Q: What does MS-PBEl give for AuNi3 in Pm-3m?
A: The density of states within about 0.2 eV of the Fermi energy is 1.338 states/eV per atom, the average Fermi velocity is 2.599 10⁵ m/s, the electron spin polarization in an energy window around EF is -76.81 % and the highest spin magnetic moment among all atomic sites is 0.707 Bohr magnetons.

Task: estimate the r2SCAN+SOC result for AlRu₇ in No. 187.
Answer: density of states within about 0.2 eV of the Fermi energy 0.760 states/eV per atom

Q: What does PET-MAD-S 1.6 (machine-learned potential) give for Cu₆Ir₂HgMg₃ in No. 160?
A: The mean atomic volume is 14.6 Å^3/atom.

Q: What does MACE-MPA-0 (machine-learned potential) give for RuSrP in No. 129?
A: The c44 is 17.20 GPa, the Hill-averaged Poisson ratio is 0.260, the speed of sound (longitudinal, polycrystalline) is 4.365 km s⁻¹, the transverse sound velocity vt of the polycrystalline aggregate is 2.486 km s⁻¹ and the Debye temperature from elastic constants is 283.7 K.

Q: What does r²SCAN give for HgZnPt₂Hf₂ in No. 12 (+1.6% equibiaxial strain in (001))?
A: The mean atomic volume is 18.2 Å^3/atom.

Task: estimate the LDA result for GaAgSrN in No. 129 (remark: doubtful: it includes the strain energy of another functional's geometry).
Answer: formation enthalpy -0.53 eV/atom

Task: estimate the r²SCAN result for RuLaBa₂O₆ in No. 148 (+0.75% equibiaxial strain in (0001)) (remark: not the ground state).
Answer: net magnetic moment μ 0.30 μ_B/atom

Task: estimate the GGA-PBEsol result for Na₅KO₂S in No. 8.
Answer: bulk elastic modulus 26 GPa

Q: What does r²SCAN give for Nb₃WTa₂ in No. 38?
A: The formation enthalpy is -0.01 eV/atom.

Task: estimate the GGA-PBEsol result for Ga₂MoTi₃ in No. 123.
Answer: frequency of the lowest Γ-point optical mode (negative values denote imaginary frequencies) 106.2 cm⁻¹

Q: What does r²SCAN give for Sr6S5Se in C2/m (+2.25% biaxial strain in the (001) plane, other dimensions held)?
A: The mean in-plane stress σ∥ (positive = tensile) is 2.448 GPa.

Task: estimate the HSE06 result for Au₂NiIr₂ in No. 166.
Answer: density of states within about 0.2 eV of the Fermi energy 0.481 states/eV per atom, electron spin polarization in an energy window around EF -7.86 % and highest spin magnetic moment among all atomic sites 1.221 Bohr magnetons